Task: estimate the HSE06 result for a Nb–C defect pair (Nb_{Hf}–C_{O}) in monoclinic HfO₂ (charge -2, spin 1/2, on the O site with 4 Hf at a mean 2.20 Å, about C1 symmetry, nucleus: Nb with 1 C at 1.99 Å and 6 O at 2.10 to 2.36 Å, part of the defect and with the most spin) (remark: transition-metal guests' couplings missed their lab check; the orbital term is left out, and may be large).
Answer: anisotropic hyperfine constant b of ⁹³Nb (A∥ = a + 2b) -94.7 MHz

Q: What does PBEsol on HSE06 geometries give for a substitutional Nb atom in diamond-cubic Ge in No. 227 (at the measured lattice, charge -1, spin 1, about Td symmetry, nucleus: Nb with 4 Ge at 2.53 Å, part of the defect and with the most spin) (remark: transition-metal guests' couplings missed their lab check; the orbital term is left out, and may be large)?
A: The anisotropic hyperfine constant b of ⁹³Nb (A∥ = a + 2b) is 0.00 MHz.